| Formula | Case | Method | Remark | Result |
|---|---|---|---|---|
| dissociation of adsorbed SiCl2I2 into SiClI2* and Cl* on Si-terminated NbSi2(10-12) | - | r2SCAN+rVV10//rev-vdW-DF2 | not checked against measurements | reaction energy (each species adsorbed separately) -1.40 eV |
| decomposition of surface-bound CH3N(CH2)CH2O to surface-bound CH3N(CH2)CH2 and oxygen adatom on Cu(111) | - | optB88-vdW//rev-vdW-DF2 | not checked against measurements | reaction energy (each species adsorbed separately) 0.57 eV |
| the reaction cyclo[CH2CHCHCHCH2CHCHCH]* + O* → cyclo[CCHCH2CHCHCHCH2CH]* + OH* on Rh(111) | - | optB88-vdW//rev-vdW-DF2 | not checked against measurements | reaction energy (each species adsorbed separately) 0.39 eV |
| pristine amorphous InGaZnO4 surface | etch step *GaF2 + HF(g) → *GaF2-F + H (on 1 O) (HF splitting its H-F bond; once the site has reacted with 2 HF), 1.16 nm² cell | HSE06-D3(BJ)//r2SCAN+rVV10 | not checked against measurements; a surface atom is also pulled from its site; one patch of a glass that a learned potential made; other bonds change too; the product isn't quite the equation's | reaction energy (from the separated reactants to the product) -0.53 eV |
| the reaction CH3CHCHC* → CH2CHCHC* + H* on Si-terminated C49-TiSi2(021) (axes a < c < b) | - | optB88-vdW//rev-vdW-DF2 | not checked against measurements | reaction energy (each species adsorbed separately) 0.09 eV |
| amorphous SiCN:H with a hydrogen content of 39 at.% (simulation cell Si36N22C28H54) | reaction Si-C + H2S → Si-SH + H-C of one molecule with one Si-C bond, at one 1.89 Å bond picked for a low transition state and for a low product, with the attacked Si bonded to 1 H, 1 N and 2 C, and the leaving C to 1 H and 3 Si at angles of 90°, 110° and 146° to the bond | r2SCAN+rVV10 | this method missed its lab check on reaction energies; the glass is a bond-switching model | reaction energy (from the free gas and the empty glass, negative if favourable) -1.71 eV |
| clean Ru(0001) surface | reaction [C4H9S]* + HfCpCl3 → Cl* + [C4H9S]Hf(C5H5)Cl2 (HfCpCl3 = trichloro(cyclopentadienyl)hafnium) at a full inhibitor layer of butanethiol (bound by BuSH → C4H9S* + ½ H2; 5.7 per nm²), less one molecule per cell,, 1.57 nm² cell | r2SCAN+rVV10 | not checked against measurements | reaction energy (from the separated reactants to the separated products) 0.83 eV |
| amorphous HfO2 with 6.7 OH per nm² | reaction O-H* + Hf(NMe2)4 → O-Hf(NMe2)3* + HNMe2 (Hf(NMe2)4 = tetrakis(dimethylamido)hafnium) at a full inhibitor layer of ethanol (bound by EtOH + OH* → C2H5O* + H2O; 5.9 per nm²), less one molecule per cell,, 1.19 nm² cell | rev-vdW-DF2//r2SCAN+rVV10 | not checked against measurements; one patch of a glass that a learned potential made; the separated products may be too high | reaction energy (from the separated reactants to the separated products) 0.17 eV |
| the reaction WHBr* → WBr* + H* on W(110) | - | optB88-vdW//rev-vdW-DF2 | this method puts whole depositions too far uphill | reaction energy (each species adsorbed separately) 0.20 eV |
| elementary step CH2CCHCCH* + * → CH2CCH* + CHC* on Al-terminated RuAl(100) | - | RPBE//rev-vdW-DF2 | not checked against measurements | reaction energy (each species adsorbed separately) 0.42 eV |
| the reaction SiH3Br* → SiH2Br* + H* on Si-terminated hexagonal MoSi2(10-11) | - | rev-vdW-DF2 | not checked against measurements | reaction energy (each species adsorbed separately) -0.85 eV |
| dissociation of adsorbed SiF3I into SiF2I* and F* on Si-terminated TaSi2(10-12) | - | rev-vdW-DF2 | not checked against measurements | reaction energy (each species adsorbed separately) -0.63 eV |
| reaction Al(C2H5)(EtCp)* → Al(C2H5)* + (EtCp)* on Al/Ir-terminated IrAl(110) | - | r2SCAN+rVV10//rev-vdW-DF2 | this method puts whole depositions too far uphill | reaction energy (each species adsorbed separately) 0.10 eV |
| clean Mo(110) surface | reaction Ru(tmm)(CO)3 → C7H5O3Ru* + H* (by C-H scission; Ru(tmm)(CO)3 = tricarbonyl(trimethylenemethane)ruthenium) at a full inhibitor layer of 3-hexyne (bound by hexyne → C6H9* + ½ H2; 3.3 per nm²), less one molecule per cell,, 1.54 nm² cell | r2SCAN+rVV10 | not checked against measurements | reaction energy (from the separated reactants to the adsorbed products) -1.50 eV |
| bare (100) face of TiN | reaction [C5H4N]* + Mo(PhEt)2 → [C5H4N]Mo(PhEt)* + PhEt (Mo(PhEt)2 = bis(ethylbenzene)molybdenum) at a full inhibitor layer of pyridine (bound by pyridine → C5H4N* + ½ H2; 4.5 per nm²), less one molecule per cell,, 1.78 nm² cell | rev-vdW-DF2//r2SCAN+rVV10 | not checked against measurements; a spectator ligand has slipped on or left its metal; a structure isn't fully relaxed | reaction energy (from the separated reactants to the adsorbed products) 0.95 eV; reaction energy (from the separated reactants to the separated products) 1.53 eV |
| *Mo(NH2)I3 → *MoI3 + *NH2 on β-Mo2N(001) (Mo/N-terminated) | - | rev-vdW-DF2 | this method puts whole depositions too far uphill; the program warned about an electronic state; close to its periodic image, so may depend on the cell's size | reaction energy (each species adsorbed separately) 0.87 eV |
| a-Si3N4 with 4.3 NH2/nm² and 4.3 NH/nm² | etch step (*N)2(*NH)Si(NH2) + HF(g) → (*N)2SiF(NH2)···*NH2 (HF adding across the Si-N back bond (to *NH)), at the Si that starts bonded to N at 1.71, N at 1.71, N at 1.81 and N at 1.85 Å, 1.16 nm² cell | r2SCAN+rVV10 | not checked against measurements; its edge-sharing tetrahedra may be unusually reactive; one patch of a glass that a learned potential made; one site of one small amorphous model; other bonds change too; the surface is metastable, as it has a lower form | reaction energy (from the separated reactants to the product) -2.89 eV |
| α-quartz SiO2(0001) with 9.7 geminal silanols per nm² | etch step (*O)SiF3 + CF4(g) → *OCF3 + SiF4(g) (CF4 breaking the last Si-O back bond; once the site has reacted with 1 HF), 1.44 nm² cell | HSE06-D3(BJ)//r2SCAN+rVV10 | not checked against measurements | reaction energy (from the separated reactants to the separated products) 0.26 eV |
| silicon (100)-(2×1) with a single hydrogen on each dimer atom | etch step (*Si)2(*SiH)Si(OH) + OH(g) → Si-O-Si, with the radical bridging the two atoms whose bond has parted (OH• breaking the Si-Si dimer bond), 1.18 nm² cell | rev-vdW-DF2//r2SCAN+rVV10 | not checked against measurements; its electronic state is in doubt | reaction energy (from the separated reactants to the product) -2.95 eV |
| elementary step CO* → C* + O* on Al3Sc(111) (Al/Sc-terminated) | - | r2SCAN+rVV10//rev-vdW-DF2 | not checked against measurements; an adsorbed atom has sunk below the surface | reaction energy (each species adsorbed separately) -2.68 eV |
| decomposition of surface-bound CCH2CHC to surface-bound CCHCHC and hydrogen adatom on Ir(111) | - | RPBE//rev-vdW-DF2 | not checked against measurements | reaction energy (each species adsorbed separately) -0.02 eV |
| surface reaction SiCl* + H* → HCl* + Si* on the Si-terminated NiSi2(111) surface | - | rev-vdW-DF2 | not checked against measurements | reaction energy (each species adsorbed separately) 0.82 eV |
| elementary step C2H4* → CH2CH* + H* on the Ni-terminated (100) surface of δ-Ni2Si (axes b < a < c) | - | optB88-vdW//rev-vdW-DF2 | not checked against measurements | reaction energy (each species adsorbed separately) 0.56 eV |
| Si0.5Ge0.5(100)(2×1) with one Cl per dimer atom | etch step (*Ge)GeCl3 → *GeCl + GeCl2(g) (GeCl2 leaving; once the site has reacted with 2 Cl2), at a site where one Ge atom starts bonded to Cl at 2.17, Cl at 2.17, Cl at 2.18, Ge at 2.57 Å, 1.22 nm² cell | RPBE//r2SCAN+rVV10 | r2SCAN+rVV10 missed its lab check on desorption; includes the strain of a crowded layer; one random arrangement of the alloy | reaction energy (to the separated products) -1.35 eV; desorption energy of the gaseous product -0.23 eV |